CTiW (P3m1), neutral Vac_Ti, 27-atom cell, μ_i = μ_i(pure element) by PET-MAD-S 1.6 (machine-learned potential) -> E_f 4.80 eV
(110)-oriented θ-aluminum(III) oxide surface (C2/m), 11.3 Å thin film by HSE06@PBE -> conduction band minimum below the vacuum level 2.40 eV; vs experiment: Al2O3 (phase not stated): electron affinity 1.92 eV
ordered Sn0.5Si0.375Ge0.125O2 (Imm2) by LDA (remark: doubtful: it includes the strain energy of another functional's geometry) -> heat of formation -2.19 eV per atom
(110)-oriented LiPd2Sb surface (Fm-3m), 9.0 Å thin film by r²SCAN (remark: doubtful: it includes the strain energy of another functional's geometry) -> surface energy γ 0.77 J m-2
AlGa2Li3S6 (C2), nanosheet, 2L by LDA -> VBM depth below vacuum 6.87 eV
BiGaInSb (R3m) by optB88-vdW (remark: doubtful: it includes the strain energy of another functional's geometry) -> heat of formation 0.01 eV per atom
ordered Ga0.2Al0.8As (Imm2), neutral Vac_As (next to 4 Al), 30-atom cell, μ_i = μ_i(pure element) by PW91 (remark: doubtful: it includes the strain energy of another functional's geometry) -> E_f 3.82 eV
orthorhombic germanium(II) selenide, nanosheet, layer number N = 1 by r²SCAN (remark: doubtful: it includes the strain energy of another functional's geometry) -> heat of formation -0.13 eV per atom